Computed values

compound	system	theory	remark	result
α-cristobalite SiO$_{2}$(101) with 4.9 single Si-OH groups per nm²	reaction O-SiH2(NHtBu)* + O3 → O-SiH(NHtBu)(OOOH)* (oxidant's insertion; following O-H* + SiH2(NHtBu)2 → O-SiH2(NHtBu)* + tBuNH2; the grafted Si is bonded to one O of the surface), 1.63 nm² cell	r2SCAN+rVV10	-	Si–O distance for the bond formed in the reaction, in the product 1.69 Å; H–O distance for the bond formed in the reaction, in the product 0.97 Å
Si(100)(2×1) with two H atoms per dimer (one on each Si)	etch step (*Si)2(*SiH)SiH + H2O2(g) → (*Si)(*SiH)SiH(OH) + *Si(OH) (H2O2 breaking the Si-Si back bond; biaxially strained by -2%), 1.14 nm² cell	r2SCAN+rVV10	-	shorter formed Si–O bond length, final state 1.68 Å; Si-O bond length formed in the reaction, product geometry, longer of two 1.71 Å
amorphous Si2N2O with 1.7 NH2, 3.4 OH and 3.4 NH per nm²	reaction NH2* + H2O → OH* + NH3 (surface group's replacement), 1.18 nm² cell	r2SCAN+rVV10	its edge-sharing tetrahedra may be unusually reactive; one patch of a glass that a learned potential made	final length of the Si-O bond formed in the reaction 1.62 Å
(0001) surface of β-Si$_{3}$N$_{4}$ terminated by NH$_{2}$ (6.0 nm⁻²) and NH (6.0 nm⁻²)	etch step (*N)2(*NH)SiBr + H2O(g) → (*N)2(*NH)Si(OH) + HBr(g) (H2O replacing Br), 1.50 nm² cell	r2SCAN+rVV10	-	final-state length of the newly formed Si–O bond 1.66 Å